With HSE06, we obtain for PdNiZnIn(110) in F-43m, no. 216 (4.3 Å film) a density of electronic states g(E) within roughly 0.2 eV on either side of the Fermi level of 0.345 states/eV per atom.
Calculations on In4GeS3(100) in I4/mmm, no. 139 (5.6 Å film) with BEEF-vdW (remark: doubtful) yield a density of electronic states g(E) within roughly 0.2 eV on either side of the Fermi level of 0.253 states/eV per atom.
Calculations on the (101) surface of NiCu2Al3 in P4/mmm (11.2 Å film) with HSE06 yield a density of electronic states g(E) within roughly 0.2 eV on either side of the Fermi level of 0.261 states/eV per atom.
Calculations on MnP-type PdSi(110) (7.3 Å film) with HSE06 yield a density of electronic states g(E) within roughly 0.2 eV on either side of the Fermi level of 0.216 states/eV per atom.
With r2SCAN, we obtain for a 2D form of Ta7Se12 in C2/m, no. 12 (1 layer) a density of electronic states g(E) within roughly 0.2 eV on either side of the Fermi level of 0.444 states/eV per atom.
With LDA, we obtain for the (11-20) surface of Zr3Ta2AlC2 in P3m1 (6.3 Å film) a density of electronic states g(E) within roughly 0.2 eV on either side of the Fermi level of 0.741 states/eV per atom.
With r2SCAN, we obtain for YScPd2Ga2(11-20) in P-3m1, no. 164 (4.4 Å film) a density of electronic states g(E) within roughly 0.2 eV on either side of the Fermi level of 0.636 states/eV per atom.
Calculations on the (11-20) surface of Ta2CN in P-6m2 (4.5 Å film) with LDA (remark: doubtful) yield a density of electronic states g(E) within roughly 0.2 eV on either side of the Fermi level of 0.724 states/eV per atom.
Calculations on ThPd2Ge2(100) in I4/mmm, no. 139 (8.5 Å film) with PBEsol yield a density of electronic states g(E) within roughly 0.2 eV on either side of the Fermi level of 0.756 states/eV per atom.
Calculations on Y3NiAl3Ge2(10-10) in P-62m, no. 189 (6.0 Å film) with optB86b-vdW yield a density of electronic states g(E) within roughly 0.2 eV on either side of the Fermi level of 0.403 states/eV per atom.
With r2SCAN+D3(BJ)-ATM, we obtain for LaAuZn2 in Cmcm, no. 63 a density of electronic states g(E) within roughly 0.2 eV on either side of the Fermi level of 0.590 states/eV per atom.
With LDA, we obtain for Mg5Zn in P4/mmm a density of electronic states g(E) within roughly 0.2 eV on either side of the Fermi level of 0.423 states/eV per atom.
Calculations on Ir4Zn5(110) in I4/mmm, no. 139 (5.6 Å film) with r2SCAN yield a density of electronic states g(E) within roughly 0.2 eV on either side of the Fermi level of 1.014 states/eV per atom.
With HSE06, we obtain for Ti3Ga(100) in Pmmn, no. 59 (9.2 Å film) a density of electronic states g(E) within roughly 0.2 eV on either side of the Fermi level of 0.591 states/eV per atom.
With r2SCAN, we obtain for a (10-10) film of Hf6ZnSn2 (about 13 Å thick (on the ordered crystal's own axes)) (remark: doubtful: the average over energy may be far from the value at the Fermi level itself, and can even change the other way) a density of electronic states g(E) within roughly 0.2 eV on either side of the Fermi level of 0.922 states/eV per atom.
With PBEsol, we obtain for NaCl-type NpSb(001) (9.2 Å film) a density of electronic states g(E) within roughly 0.2 eV on either side of the Fermi level of 4.303 states/eV per atom, a near-E_F spin polarization of 97.16 % and a max. atomic spin moment m_s of 3.677 Bohr magnetons.
With HISS, we obtain for Rh2PdSi2(101) in P4/mbm, no. 127 (10.3 Å film) a density of electronic states g(E) within roughly 0.2 eV on either side of the Fermi level of 0.284 states/eV per atom.
Calculations on TaMo(100) in P4/nmm, no. 129 (9.6 Å film) with PBEsol (remark: doubtful) yield a density of electronic states g(E) within roughly 0.2 eV on either side of the Fermi level of 0.966 states/eV per atom.
Calculations on MnRh3Pt in P21/m, no. 11 with PBEsol (remark: not the ground state) yield a density of electronic states g(E) within roughly 0.2 eV on either side of the Fermi level of 1.181 states/eV per atom, a near-E_F spin polarization of 25.33 %, a Voigt–Reuss–Hill shear modulus of 132.6 GPa, a Young's modulus (Voigt–Reuss–Hill average) of 336.3 GPa, a max. atomic spin moment m_s of 2.919 Bohr magnetons and a polycrystalline Poisson's ratio ν (Hill average) of 0.268.
Calculations on BaMg2AuAg in I4mm, no. 107 with r2SCAN yield a density of electronic states g(E) within roughly 0.2 eV on either side of the Fermi level of 0.478 states/eV per atom.
With v2-sregTM, we obtain for the (101) surface of Nb2Cu in I4/mcm (7.6 Å film) a density of electronic states g(E) within roughly 0.2 eV on either side of the Fermi level of 1.270 states/eV per atom.
With PBEsol, we obtain for a (100) film of BaInP (about 8 Å thick (on the ordered crystal's own axes), with Ca for the outermost Ba) a density of electronic states g(E) within roughly 0.2 eV on either side of the Fermi level of 0.279 states/eV per atom.
With r2SCAN, we obtain for YbNi4P2(001) in P42/mnm, no. 136 (5.3 Å film) (remark: doubtful) a density of electronic states g(E) within roughly 0.2 eV on either side of the Fermi level of 1.131 states/eV per atom.
With PBEsol, we obtain for NiPS(010) in P21/c, no. 14 (5.5 Å film) a density of electronic states g(E) within roughly 0.2 eV on either side of the Fermi level of 0.844 states/eV per atom.